{"compound": "F-43m SiGe(110) on I4/m Ga2Te5(101)", "method": "r2SCAN+rVV10 with HSE06 band edges", "hole barrier from SiGe into Ga2Te5 [eV]": 0.772, "electron barrier from Ga2Te5 into SiGe [eV]": 0.285}
{"compound": "Cu(001) on LaOBr(001) (matlockite structure)", "method": "r2SCAN+rVV10 with HSE06 band edges", "E_c − E_F at the interface [eV]": 1.25}
{"compound": "Li2ThPt2", "space_group": "R-3m", "method": "r2SCAN", "rigidity modulus [GPa]": 29, "E-modulus [GPa]": 79}
{"compound": "P-4m2 AlInP2(100) [zincblende (110)] on I4/mmm Bi2O2Se(103)", "method": "r2SCAN+rVV10", "W_sep [J m⁻²]": 1.31, "shortest distance across the interface [angstrom]": 1.73, "interfacial dipole [eV]": 0.601}
{"compound": "CaSe(100) [Fm-3m] deposited on CdSe(110) [F-43m]", "method": "r2SCAN+rVV10", "W_sep [J m⁻²]": 0.603, "shortest distance across the interface [angstrom]": 2.82, "interfacial dipole [eV]": -1.43}
{"compound": "GdAlO3(001) [Pnma]/SrBi2O4(100) [C2/m] heterostructure", "method": "r2SCAN+rVV10 with HSE06 band edges", "remark": "4f levels left out", "hole barrier from GdAlO3 into SrBi2O4 [eV]": -0.973, "electron barrier from SrBi2O4 into GdAlO3 [eV]": 2.33}
{"compound": "Pd(111) [Fm-3m] deposited on NdB6(111) [Pm-3m]", "method": "r2SCAN+rVV10", "W_sep [J m⁻²]": 3.20, "shortest distance across the interface [angstrom]": 2.10, "work function of Pd minus that of NdB6 [eV]": 1.16}
{"compound": "MoN(11-20) [P6_3mc] deposited on Ti(0001) [P6_3/mmc]", "method": "r2SCAN+rVV10", "W_sep [J m⁻²]": 5.57, "shortest distance across the interface [angstrom]": 2.11, "work function of MoN minus that of Ti [eV]": -0.606}
{"compound": "I4/mmm Ca4Bi2O(001) on Fm-3m Xe(100)", "method": "r2SCAN+rVV10 with HSE06 band edges", "hole barrier from Ca4Bi2O into Xe [eV]": 4.62, "electron barrier from Xe into Ca4Bi2O [eV]": -1.43}
{"compound": "NbAu2(11-20) [P6/mmm] deposited on Cu2CdGeSe4(001) [I-42m]", "method": "r2SCAN+rVV10", "remark": "this method failed a lab check: work of separation", "W_sep [J m⁻²]": 1.65}
{"compound": "vertical ZrNBr/HfS2 heterostructure of monolayers", "method": "r2SCAN+rVV10 with HSE06 band edges", "electron barrier from HfS2 into ZrNBr [eV]": 0.470}
{"compound": "P21/c HfO2(10-1) on F-43m ZnTe(110)", "method": "r2SCAN+rVV10", "W_sep [J m⁻²]": 0.761, "shortest distance across the interface [angstrom]": 1.85, "interfacial dipole [eV]": -0.907}
{"compound": "LaSn3(110) [Pm-3m] deposited on Nb2Se(001) [C2/m]", "method": "r2SCAN+rVV10", "W_sep [J m⁻²]": 1.13, "shortest distance across the interface [angstrom]": 3.00, "work function of LaSn3 minus that of Nb2Se [eV]": -0.310}
{"compound": "R-3m Bi2Se3(0001) on R-3m KNdTe2(0001)", "method": "r2SCAN+rVV10 with HSE06 band edges", "remark": "4f levels left out", "hole barrier from Bi2Se3 into KNdTe2 [eV]": -1.56, "electron barrier from KNdTe2 into Bi2Se3 [eV]": -2.93}
{"compound": "In6S7(001) [P2_1/m]/Bi2Te3(0001) [R-3m] heterostructure", "method": "r2SCAN+rVV10 with HSE06 band edges", "hole barrier from In6S7 into Bi2Te3 [eV]": -0.0726, "electron barrier from Bi2Te3 into In6S7 [eV]": 0.371}
{"compound": "Cu3AsS4(010) [Pmn2_1]/Si3N4(10-10) [P6_3/m] heterostructure", "method": "r2SCAN+rVV10 with HSE06 band edges", "hole barrier from Cu3AsS4 into Si3N4 [eV]": 1.41, "electron barrier from Si3N4 into Cu3AsS4 [eV]": -3.41}